DFT results

Calculations on FeAgCu$_2$ (I$\bar{4}$m2) with HSE yield a mean density of states in a window of roughly ±0.2 eV centred on E$_F$ of 0.205 states/eV per atom, a spin polarisation of the electronic states near the Fermi level of 10.33 % and a maximum site-projected spin moment of 3.468 μB.
Calculations on Fe$_6$Co$_2$PdNi (P4mm) with MACE-MPA-0 (machine-learned potential) yield a cell volume per atom of 12.2 Å³ per atom.